DFT results

Task: estimate the optB88-vdW//r2SCAN+rVV10 result for HfCl4 adsorbed on a full inhibitor layer of 1,2,4-triazole (bound by triazole → C2H3N3*; 3.8 per nm²) on bare Ru(0001) (1.57 nm² cell) (remark: not checked against measurements).
Answer: molecular ΔE$_{ads}$ (negative for binding) -2.34 eV

Q: What does optB88-vdW//r2SCAN+rVV10 give for MoOCl4 adsorbed on a full inhibitor layer of acetylacetone (enol) (bound by Hacac → C5H7O2* + ½ H2; 3.4 per nm²) on clean (100) surface of TiN (1.78 nm² supercell) (remark: not checked against measurements; its electronic state is in doubt; the adsorbed precursor is ionized, so this holds only at about one per cell)?
A: The molecular ΔE$_{ads}$ (negative for binding) is -2.48 eV.

Q: What does r2SCAN+rVV10 give for (cyclopentadienyl)tris(dimethylamido)hafnium adsorbed on a full inhibitor layer of 1,3-dimethylimidazol-2-ylidene (bound by IMe → C5H7N2* + ½ H2; 3.4 per nm²) on bare Cu(111) slab (1.48 nm² supercell) (remark: not checked against measurements)?
A: The molecular ΔE$_{ads}$ (negative for binding) is -0.83 eV.

Q: What does r2SCAN+rVV10 give for tricarbonyl(trimethylenemethane)ruthenium adsorbed on a full inhibitor layer of trimethoxy(propyl)silane (bound by Si(nPr)(OMe)3 + H* → SiC5H13O2* + CH4O; 2.8 per nm²) on amorphous SiO2 with 4.1 OH per nm² (1.45 nm² cell) (remark: not checked against measurements; one patch of a glass that a learned potential made; the slab has a lower form)?
A: The molecular ΔE$_{ads}$ (negative for binding) is -0.45 eV.

Q: What does HSE06-D3(BJ)//r2SCAN+rVV10 give for bis(ethylcyclopentadienyl)ruthenium adsorbed on a full inhibitor layer of trimethoxy(propyl)silane (bound by Si(nPr)(OMe)3 + H* → SiC5H13O2* + CH4O; 1.6 per nm²) on a-Ta$_2$O$_5$ (4.7 OH/nm²) (1.27 nm² supercell) (remark: not checked against measurements; one patch of a glass that a learned potential made; the slab has a lower form)?
A: The molecular ΔE$_{ads}$ (negative for binding) is -1.04 eV.

Q: What does r2SCAN+rVV10 give for MoCl5 adsorbed on a full inhibitor layer of trimethoxy(propyl)silane (bound by Si(nPr)(OMe)3 → SiC5H13O2* + CH2O* + ½ H2; 2.0 per nm²) on bare Mo(110) slab (1.54 nm² supercell) (remark: not checked against measurements; the adsorbed precursor is ionized, so this holds only at about one per cell)?
A: The molecular ΔE$_{ads}$ (negative for binding) is -2.21 eV.

Task: estimate the r2SCAN+rVV10 result for MoCl5 adsorbed on a full inhibitor layer of ethanol (bound by EtOH + OH* → C2H5O* + H2O; 5.9 per nm²), less one molecule per cell, on amorphous HfO2 with 6.7 OH per nm² (1.19 nm² cell) (remark: not checked against measurements; its electronic state is in doubt; one patch of a glass that a learned potential made; the adsorbed precursor has a lower state, perhaps behind a barrier).
Answer: molecular ΔE$_{ads}$ (negative for binding) -0.70 eV

Task: estimate the rev-vdW-DF2//r2SCAN+rVV10 result for (tert-butylimido)tris(dimethylamido)tantalum adsorbed on bare W(110) slab (1.13 nm² supercell) (remark: this method missed its lab check on desorption).
Answer: molecular ΔE$_{ads}$ (negative for binding) -3.99 eV

Task: estimate the HSE06-D3(BJ)//r2SCAN+rVV10 result for MoCl5 adsorbed on a-TiO$_2$ (4.1 OH/nm²) (1.46 nm² supercell) (remark: not checked against measurements; includes a surface proton's move; one patch of a glass that a learned potential made).
Answer: molecular ΔE$_{ads}$ (negative for binding) -1.62 eV

Task: estimate the optB88-vdW//r2SCAN+rVV10 result for bis(ethylbenzene)molybdenum adsorbed on a full inhibitor layer of acetic acid (bound by AcOH + OH* → C2H3O2* + H2O; 5.4 per nm²) on a-Al$_2$O$_3$ (7.2 OH/nm²) (1.11 nm² supercell) (remark: not checked against measurements; one patch of a glass that a learned potential made; the reference layer relaxed to a lower form; the slab has a lower form).
Answer: molecular ΔE$_{ads}$ (negative for binding) -1.01 eV

Task: estimate the optB88-vdW//r2SCAN+rVV10 result for bis(ethylcyclopentadienyl)ruthenium adsorbed on a full inhibitor layer of butanethiol (bound by BuSH → C4H9S* + ½ H2; 6.1 per nm²) on bare Co(0001) (1.47 nm² cell) (remark: not checked against measurements).
Answer: molecular ΔE$_{ads}$ (negative for binding) -0.68 eV

Task: estimate the optB88-vdW//r2SCAN+rVV10 result for H2 adsorbed on a full inhibitor layer of CF3COOH (bound by CF3COOH + NH2* → C2O2F3* + NH3; 3.4 per nm²) on amorphous Si$_3$N$_4$ film surface with NH$_2$ and NH site densities of 4.3 and 4.3 nm⁻², respectively (1.16 nm² supercell) (remark: r2SCAN+rVV10 missed its lab check on layers' densities and losses; one patch of a glass that a learned potential made; the slab has a lower form).
Answer: molecular ΔE$_{ads}$ (negative for binding) -0.16 eV

Task: estimate the r2SCAN+rVV10 result for bis(ethylcyclopentadienyl)ruthenium adsorbed on amorphous MoO$_3$ with 4.1 × 10¹⁴ OH/cm² (model of Mo native oxide) (1.46 nm² supercell) (remark: not checked against measurements; an electron probably moves on adsorption; its electronic state is in doubt; one patch of a glass that a learned potential made; the adsorbed molecule is an ion).
Answer: molecular ΔE$_{ads}$ (negative for binding) -1.49 eV

Q: What does rev-vdW-DF2//r2SCAN+rVV10 give for tetrakis(dimethylamido)hafnium adsorbed on a full inhibitor layer of aniline (bound by aniline → C6H6N* + H*; 4.5 per nm²) on clean C54-TiSi$_2$(001) surface (1.57 nm² supercell) (remark: not checked against measurements; the slab has a lower form)?
A: The molecular ΔE$_{ads}$ (negative for binding) is -0.54 eV.

Q: What does optB88-vdW//r2SCAN+rVV10 give for tricarbonyl(trimethylenemethane)ruthenium adsorbed on amorphous WO$_3$ surface bearing 4.1 OH groups per square nanometer, a model of the native oxide on W metal (1.46 nm² supercell) (remark: not checked against measurements; one patch of a glass that a learned potential made)?
A: The molecular ΔE$_{ads}$ (negative for binding) is -0.84 eV.